{"formula": "sodium hexatitanate (Na2Ti6O13)", "sg": "C2/m", "case": "substitutional Cd impurity at the Na site, 1/4 substitution", "xc": "r2SCAN+rVV10", "cell spin magnetic moment [μ_B]": 1, "largest on-site spin moment [μ_B]": 0.169}
{"formula": "CrPtPd6", "sg": "P4/mmm", "case": "substitutional Ga impurity at the Pt site, 1/4 substitution", "xc": "HSE06 hybrid DFT", "remark": "doubtful", "cell spin magnetic moment [μ_B]": 9.147}
{"formula": "MgHgZn2Te4", "sg": "I-4", "case": "substitutional Ga impurity at the Hg site, 1/4 substitution", "xc": "r2SCAN meta-GGA", "remark": "doubtful", "cell spin magnetic moment [μ_B]": 0.500, "largest on-site spin moment [μ_B]": 0.135}
{"formula": "Cs4CdZnPb2", "sg": "C2/m", "case": "substitutional Au impurity at the Cd site, 1/4 substitution", "xc": "DFT (PBEsol)", "remark": "doubtful: the moment doesn't fit the electron count, so bands are partly filled on this k-mesh", "cell spin magnetic moment [μ_B]": 0.750, "largest on-site spin moment [μ_B]": 0.061}
{"formula": "GaAl3P3Sb", "sg": "P3m1", "case": "substitutional Zn impurity at the Ga site, 1/4 substitution", "xc": "r2SCAN meta-GGA", "remark": "doubtful: the moment doesn't fit the electron count, so bands are partly filled on this k-mesh", "cell spin magnetic moment [μ_B]": 0.556, "largest on-site spin moment [μ_B]": 0.072}
{"formula": "NaBaIrH6", "sg": "F-43m", "case": "substitutional Ru impurity at the Ir site, 1/4 substitution", "xc": "DFT (PBEsol)", "cell spin magnetic moment [μ_B]": 0.999, "largest on-site spin moment [μ_B]": 0.884}
{"formula": "Mg2Cd2S3Te", "sg": "P3m1", "case": "substitutional P impurity at the Te site, 1/4 substitution", "xc": "r2SCAN+rVV10", "remark": "doubtful: the moment doesn't fit the electron count, so bands are partly filled on this k-mesh", "cell spin magnetic moment [μ_B]": 0.556, "largest on-site spin moment [μ_B]": 0.151}
{"formula": "URuGa5", "sg": "P4/mmm", "case": "substitutional Au impurity at the Ru site, Au doping level: 25%", "xc": "DFT (PBEsol)", "remark": "not the ground state; doubtful: the cells may be in different spin or electronic states, so their differences needn't come from the stated change", "cell spin magnetic moment [μ_B]": 0.006}